Computed values

formula	space group	case	method	result
Ni4Si3Ge	Pm	-2.25% biaxial strain in the (010) plane	DFT (PBE)	density of electronic states g(E) within roughly 0.2 eV on either side of the Fermi level 0.263 states/eV per atom; strain energy per atom 5.887 meV/atom; average in-plane normal stress (+ tensile, − compressive) -3.295 GPa
orthorhombic Cd3SnSe2Te2	Pmmm	on the lattice of Pb3SnSe2Te2	r2SCAN meta-GGA	density of electronic states g(E) within roughly 0.2 eV on either side of the Fermi level 0.162 states/eV per atom